First-principles data

CsNa2H2F (Immm), (010) surface, 6.9 Å film / DFT-HSE06 / E_vac − E_CBM: 0.67 eV
F1 O3 Se1 Y1(001) surface (No. 14), 7.0 Å film / DFT-HSE06 / E_vac − E_CBM: 1.35 eV